Q: What does MEAM (force field) give for PdCu2 [C2/m] (+2.4% uniaxial strain along [100])?
A: The energy difference ΔE with respect to the unstrained lattice is 2.278 meV atom⁻¹ and the tension-positive uniaxial stress is 2.457 GPa.

Q: What does DFT-PBEsol give for AgAu$_{5}$Ga$_{2}$ [I4/mmm, tetragonal]?
A: The heat of formation is -0.08 eV/atom.